First-principles data

At the transition-state theory on HSE06-D3(BJ)//r2SCAN+rVV10 level, the reaction [C4H9S]* + Ru(EtCp)2 → EtCp* + [C4H9S]Ru(EtCp)* (Ru(EtCp)2 = bis(ethylcyclopentadienyl)ruthenium) at a full inhibitor layer of butanethiol (bound by BuSH + OH* → C4H9S* + H2O; 3.0 per nm²), less one molecule per cell, on hydroxylated monoclinic ZrO2(-111), with 4.5 bridging OH per nm² (1.33 nm² cell, gas at 10 Pa) (remark: not checked against measurements; from a constrained structure, not a true saddle; with estimated vibrations) shows a log10 of the rate constant of the reaction from the adsorbed state in s⁻¹ (250 °C) of -8.7.
At the r²SCAN level, Mn substituting for Rh at the (111) coherent twin boundary in Rh in Fm3̄m (remark: this method missed its lab check) shows a change in the fault energy per 1% of sites (estimated for a dilute random solution) of -4.2 mJ/m².